Calculated properties

At the r²SCAN level, Br trapped at a vacancy of Ti in TiSi (space group Pnma) (Br next to 4 Si and 4 Ti, host Si displaced off the lattice sites) shows a shortest Br-Si distance of 2.42 Å, a shortest Br-Ti distance of 2.58 Å, a distance of Br from the nearest ideal Si site (a vacated one) of 1.20 Å and a distance of Br from the nearest vacated Ti site of 1.4 Å.